Computed values

Within r2SCAN, a neutral N vacancy in Li2MgHfZrN4 (P21/m) (N-rich) is found to have a formation energy of 4.16 eV.